Computed values

clean amorphous Al2O3 surface, one impact of a neutral 50 eV Ar atom, normal incidence, impact line 0.79 Å from an O atom 0.6 Å below the top and 0.88 Å from an Al atom 1.2 Å below the top, slab at 0 K by r²SCAN+rVV10 on r²SCAN geometries (remark: not checked against measurements; one trajectory, not a mean; a learned potential made the glass) → net impact-induced energy change after slab relaxation, counting departed species at rest and taking the unimpacted slab plus free projectile as zero 1.38 eV
Si(100)-(2×1), with one Cl on each dimer atom, one impact of a neutral 25 eV Kr atom, incident along the normal, aimed at a point 0.1 Å from the highest Si atom, on a line that passes 0.75 Å from Cl 1.9 Å above the top and 0.10 Å from Si at the top, slab at 0 K by RPBE on r²SCAN geometries (remark: not checked against measurements; one trajectory, not a mean) → net impact-induced energy change after slab relaxation, counting departed species at rest and taking the unimpacted slab plus free projectile as zero 5.02 eV